Simulation summary

[scalar-relativistic MP2] an isolated pair of neutral K and Pd atoms, lowest electronic state found, relative to the separate atoms (remark: not checked against measurements): pair interaction energy at an interatomic distance of 0.7 Å = 532.5 eV, pair interaction energy at an interatomic distance of 0.8 Å = 311.2 eV, pair interaction energy at an interatomic distance of 0.9 Å = 186.8 eV, pair interaction energy at an interatomic distance of 1 Å = 115.8 eV, pair interaction energy at an interatomic distance of 1.1 Å = 73.56 eV, pair interaction energy at an interatomic distance of 1.2 Å = 47.04 eV
[scalar-relativistic Hartree-Fock] isolated neutral Ru–W diatomic system, most stable electronic state found, E = 0 for the dissociated atoms (remark: not checked against measurements): pair interaction energy at an interatomic distance of 0.35 Å = 10822.8 eV, pair interaction energy at an interatomic distance of 0.4 Å = 7403.1 eV, pair interaction energy at an interatomic distance of 0.45 Å = 5147.7 eV, pair interaction energy at an interatomic distance of 0.5 Å = 3619.9 eV, pair interaction energy at an interatomic distance of 0.6 Å = 1929.4 eV, pair interaction energy at an interatomic distance of 0.7 Å = 1100.4 eV
[scalar-relativistic Hartree-Fock] isolated neutral Mn–In diatomic system, most stable electronic state found, E = 0 for the dissociated atoms (remark: not checked against measurements): pair interaction energy at an interatomic distance of 2.2 Å = 1.985 eV, pair interaction energy at an interatomic distance of 2.4 Å = 0.903 eV, pair interaction energy at an interatomic distance of 2.6 Å = 0.274 eV
[scalar-relativistic PBE0] isolated neutral Ag–Re diatomic system, most stable electronic state found, E = 0 for the dissociated atoms (remark: not checked against measurements; lacks spin-orbit coupling, which matters here): pair interaction energy at an interatomic distance of 1.1 Å = 159.2 eV, pair interaction energy at an interatomic distance of 1.2 Å = 101.2 eV, pair interaction energy at an interatomic distance of 1.3 Å = 65.26 eV, pair interaction energy at an interatomic distance of 1.4 Å = 42.69 eV, pair interaction energy at an interatomic distance of 1.5 Å = 28.01 eV, pair interaction energy at an interatomic distance of 1.6 Å = 18.33 eV
[scalar-relativistic ωB97M-V] isolated neutral Ne–Mg diatomic system, most stable electronic state found, E = 0 for the dissociated atoms (remark: not checked against measurements): pair interaction energy at an interatomic distance of 2.4 Å = 0.307 eV, pair interaction energy at an interatomic distance of 2.6 Å = 0.185 eV, pair interaction energy at an interatomic distance of 2.8 Å = 0.107 eV, pair interaction energy at an interatomic distance of 3 Å = 0.058 eV, pair interaction energy at an interatomic distance of 3.25 Å = 0.023 eV
[scalar-relativistic LDA] isolated neutral O–Xe diatomic system, most stable electronic state found, E = 0 for the dissociated atoms (remark: not checked against measurements): pair interaction energy at an interatomic distance of 0.2 Å = 7890.4 eV, pair interaction energy at an interatomic distance of 0.25 Å = 4860.9 eV, pair interaction energy at an interatomic distance of 0.3 Å = 3206.4 eV, pair interaction energy at an interatomic distance of 0.35 Å = 2232.7 eV, pair interaction energy at an interatomic distance of 0.4 Å = 1603.3 eV, pair interaction energy at an interatomic distance of 0.45 Å = 1165.5 eV
[scalar-relativistic ωB97M-V] isolated neutral F–Xe diatomic system, most stable electronic state found, E = 0 for the dissociated atoms (remark: not checked against measurements): pair interaction energy at an interatomic distance of 1.1 Å = 48.78 eV, pair interaction energy at an interatomic distance of 1.2 Å = 29.68 eV, pair interaction energy at an interatomic distance of 1.3 Å = 18.11 eV, pair interaction energy at an interatomic distance of 1.4 Å = 11.06 eV, pair interaction energy at an interatomic distance of 1.5 Å = 6.713 eV, pair interaction energy at an interatomic distance of 1.6 Å = 3.990 eV
[scalar-relativistic PBE0] isolated neutral Ca–Tc diatomic system, most stable electronic state found, E = 0 for the dissociated atoms (remark: not checked against measurements): pair interaction energy at an interatomic distance of 0.25 Å = 9053.2 eV, pair interaction energy at an interatomic distance of 0.3 Å = 6015.2 eV, pair interaction energy at an interatomic distance of 0.35 Å = 4117.4 eV, pair interaction energy at an interatomic distance of 0.4 Å = 2852.6 eV, pair interaction energy at an interatomic distance of 0.45 Å = 2046.2 eV, pair interaction energy at an interatomic distance of 0.5 Å = 1508.7 eV
[scalar-relativistic CCSD(T)] an isolated pair of neutral Ni and Ba atoms, lowest electronic state found, relative to the separate atoms (remark: not checked against measurements): pair interaction energy at an interatomic distance of 0.45 Å = 3123.0 eV, pair interaction energy at an interatomic distance of 0.5 Å = 2227.9 eV, pair interaction energy at an interatomic distance of 0.6 Å = 1219.7 eV, pair interaction energy at an interatomic distance of 0.7 Å = 714.7 eV, pair interaction energy at an interatomic distance of 0.8 Å = 424.5 eV, pair interaction energy at an interatomic distance of 0.9 Å = 251.4 eV
[scalar-relativistic Hartree-Fock] isolated neutral La–Pt diatomic system, most stable electronic state found, E = 0 for the dissociated atoms (remark: not checked against measurements): pair interaction energy at an interatomic distance of 0.9 Å = 550.2 eV, pair interaction energy at an interatomic distance of 1 Å = 340.8 eV, pair interaction energy at an interatomic distance of 1.1 Å = 211.7 eV
[scalar-relativistic LDA] isolated neutral Cs–Re diatomic system, most stable electronic state found, E = 0 for the dissociated atoms (remark: not checked against measurements; lacks spin-orbit coupling, which matters here): pair interaction energy at an interatomic distance of 2 Å = 2.899 eV, pair interaction energy at an interatomic distance of 2.2 Å = 0.646 eV, pair interaction energy at an interatomic distance of 2.4 Å = -0.256 eV, pair interaction energy at an interatomic distance of 2.6 Å = -0.750 eV, pair interaction energy at an interatomic distance of 2.8 Å = -0.997 eV, pair interaction energy at an interatomic distance of 3 Å = -1.087 eV
[scalar-relativistic ωB97M-V] an isolated pair of neutral Cr and Re atoms, lowest electronic state found, relative to the separate atoms (remark: not checked against measurements): pair interaction energy at an interatomic distance of 0.3 Å = 9955.4 eV, pair interaction energy at an interatomic distance of 0.35 Å = 6627.1 eV, pair interaction energy at an interatomic distance of 0.4 Å = 4503.0 eV, pair interaction energy at an interatomic distance of 0.45 Å = 3137.7 eV, pair interaction energy at an interatomic distance of 0.5 Å = 2247.7 eV, pair interaction energy at an interatomic distance of 0.6 Å = 1220.5 eV
[scalar-relativistic LDA] isolated neutral Cr–Sb diatomic system, most stable electronic state found, E = 0 for the dissociated atoms (remark: not checked against measurements): pair interaction energy at an interatomic distance of 0.7 Å = 612.3 eV, pair interaction energy at an interatomic distance of 0.8 Å = 378.6 eV, pair interaction energy at an interatomic distance of 0.9 Å = 246.1 eV, pair interaction energy at an interatomic distance of 1 Å = 162.0 eV, pair interaction energy at an interatomic distance of 1.1 Å = 106.0 eV, pair interaction energy at an interatomic distance of 1.2 Å = 69.07 eV
[scalar-relativistic r²SCAN] isolated neutral B–Si diatomic system, most stable electronic state found, E = 0 for the dissociated atoms (remark: not checked against measurements): pair interaction energy at an interatomic distance of 0.3 Å = 794.6 eV, pair interaction energy at an interatomic distance of 0.35 Å = 561.7 eV, pair interaction energy at an interatomic distance of 0.4 Å = 403.1 eV, pair interaction energy at an interatomic distance of 0.45 Å = 293.9 eV, pair interaction energy at an interatomic distance of 0.5 Å = 217.9 eV, pair interaction energy at an interatomic distance of 0.6 Å = 126.1 eV
[scalar-relativistic Hartree-Fock] isolated neutral Co–La diatomic system, most stable electronic state found, E = 0 for the dissociated atoms (remark: not checked against measurements): pair interaction energy at an interatomic distance of 0.7 Å = 690.3 eV, pair interaction energy at an interatomic distance of 0.8 Å = 408.4 eV, pair interaction energy at an interatomic distance of 0.9 Å = 241.5 eV, pair interaction energy at an interatomic distance of 1 Å = 144.5 eV, pair interaction energy at an interatomic distance of 1.1 Å = 88.31 eV, pair interaction energy at an interatomic distance of 1.2 Å = 55.29 eV
[scalar-relativistic CCSD(T)] an isolated pair of neutral O and F atoms, lowest electronic state found, relative to the separate atoms (remark: not checked against measurements): pair interaction energy at an interatomic distance of 0.3 Å = 771.1 eV, pair interaction energy at an interatomic distance of 0.35 Å = 535.0 eV, pair interaction energy at an interatomic distance of 0.4 Å = 374.5 eV, pair interaction energy at an interatomic distance of 0.45 Å = 264.9 eV, pair interaction energy at an interatomic distance of 0.5 Å = 188.0 eV, pair interaction energy at an interatomic distance of 0.6 Å = 95.31 eV